Compound & Case & Theory & Remark & log10 of the site-normalised net rate (s⁻¹) at 150 °C, parallel reactions not considered & log10 of the site-normalised net rate (s⁻¹) at 250 °C, parallel reactions not considered & log10 of the site-normalised net rate (s⁻¹) at 350 °C, parallel reactions not considered & log10 of the site-normalised net rate (s⁻¹) at 450 °C, parallel reactions not considered \\
\hline
methylated amorphous SiO2 (a model of SiOCH), with 2.8 Si-CH3 and 1.4 OH per nm² & reaction O-H* + TaCl5 → O-TaCl4* + HCl, 1.45 nm² cell, gas at 10 Pa & transition-state theory on r2SCAN+rVV10 & this method missed its lab check on sticking probabilities; one patch of a glass that a learned potential made; the slab may have a lower form & 3.6 & 2.8 & 2.2 & 1.8 \\